{"formula": "HfSSe", "sg": "P2/m", "case": "-1% uniaxial deformation along [001]", "xc": "GW (G₀W₀@LDA)", "calculated energy gap [eV]": 0.9}
{"formula": "B3NP2", "sg": "Imm2", "case": "(100)-plane biaxial strain: +2%", "xc": "DFT-PBE", "remark": "doubtful", "CBM effective mass [m₀]": 0.39}
{"formula": "Ti3AlGe", "sg": "Pm-3m", "xc": "DFT-PBEsol", "mean atomic volume [Å³/atom]": 20}
{"formula": "CdHfIn2O6", "sg": "P-6m2", "xc": "DFT-r2SCAN", "mass density [g cm⁻³]": 7.413, "mean nearest-neighbour distance [Å]": 2.071, "lattice parameter along the a axis [Å]": 3.538, "c [Å]": 12.74, "average nearest-neighbor distance at the 5-coordinate Hf site [Å]": 2.028}
{"formula": "Ba2MnOs4Si4", "sg": "Cmcm", "xc": "DFT-PBE", "formation energy from the elements [eV per atom]": -0.3}
{"formula": "Cu2MgO4", "sg": "I41/a", "xc": "GLLB-SC", "CBM effective mass [m₀]": 1.84}
{"formula": "As2CdSn", "sg": "R3m", "xc": "PBE+D3(BJ)", "mass density [g cm⁻³]": 5.586, "mean nearest-neighbour distance [Å]": 2.608, "lattice parameter along the a axis [Å]": 4.333, "c [Å]": 20.89, "average nearest-neighbor distance at the 3-coordinate Cd site [Å]": 2.569, "experiment": "As2CdSn (chalcopyrite, I-42d): density 5.72 g/cm³"}
{"formula": "Cu2InO4Sc", "sg": "C2/m", "xc": "MACE-MPA-0 (machine-learned potential)", "bulk modulus [GPa]": 118}
{"formula": "CdZn3SSe3", "sg": "R3m", "case": "-1% uniaxial strain along [1-100]", "xc": "DFT (LDA)", "calculated smallest direct gap [eV]": 1.074}
{"formula": "MoO5W", "sg": "Amm2", "case": "(001)-plane biaxial strain: +3.6%", "xc": "DFT-PBEsol", "mean atomic volume [Å³/atom]": 14}
{"formula": "CdN2Si", "sg": "P3m1", "xc": "r2SCAN0", "calculated smallest direct gap [eV]": 1.341}
{"formula": "4H-SiC", "sg": "P63mc", "case": "-1% uniaxial strain along [11-20]", "xc": "Tersoff (force field)", "strain energy E_s [meV per atom]": 1.462, "applied uniaxial stress (σ > 0 for tension) [GPa]": -4.525}
{"formula": "ordered CdS0.75Se0.25", "sg": "P3m1", "xc": "optB88-vdW", "hole eff. mass (directional harmonic avg.) [m₀]": 0.285}
{"formula": "GeSb2Te4", "case": "2D sheet", "xc": "HSE06@PBE", "remark": "doubtful", "EA [eV]": 3.9}
{"formula": "ZrTaVSi6", "sg": "P2", "case": "+1.5% uniaxial strain along [010], other dimensions held", "xc": "DFT-PBE", "near-Fermi-level density of states (DOS, window half-width ≈ 0.2 eV) [states/eV per atom]": 0.292, "strain energy E_s [meV per atom]": 4.026, "applied uniaxial stress (σ > 0 for tension) [GPa]": 5.877}
{"formula": "AlCo3", "sg": "Pmmn", "xc": "DFT-PBEsol", "mean atomic volume [Å³/atom]": 11}
{"formula": "TiMn3P4O16", "sg": "Pm", "xc": "DFT-r2SCAN", "calculated band gap on the k-point mesh, which may exceed the true gap (0 if below 0.1 eV) [eV]": 0.00}
{"formula": "B3Ga3N4P2", "sg": "P3m1", "xc": "MACE-MPA-0 (machine-learned potential)", "remark": "doubtful: it includes the strain energy of another functional's geometry", "formation energy from the elements [eV per atom]": 0.1}
{"formula": "Rh2Si2Th", "sg": "I4/mmm", "case": "(100)-plane biaxial strain: -1.2%", "xc": "DFT-r2SCAN", "near-Fermi-level density of states (DOS, window half-width ≈ 0.2 eV) [states/eV per atom]": 0.497, "strain energy E_s [meV per atom]": 4.563, "average in-plane normal stress (+ tensile, − compressive) [GPa]": -3.672}
{"formula": "AgAs2CuMn2", "sg": "Pm", "xc": "DFT (LDA)", "remark": "doubtful: it includes the strain energy of another functional's geometry", "formation energy from the elements [eV per atom]": 0.1}
{"formula": "TaVSe5", "sg": "Pm", "xc": "DFT-PBEsol", "mean atomic volume [Å³/atom]": 27}
{"formula": "INa", "sg": "P63/mmc", "xc": "PBEsol+D3(BJ)", "remark": "doubtful: it includes the strain energy of another functional's geometry", "total energy with respect to the NaCl-type structure [meV per atom]": 109.6}
{"formula": "Fe3Y", "sg": "R-3m", "case": "-0.75% uniaxial deformation along [0001]", "xc": "CHGNet 0.3.0 (machine-learned potential)", "strain energy E_s [meV per atom]": 0.296, "applied uniaxial stress (σ > 0 for tension) [GPa]": -0.847}
{"formula": "InN2P", "sg": "P3m1", "xc": "DFT-PBEsol", "mean atomic volume [Å³/atom]": 14}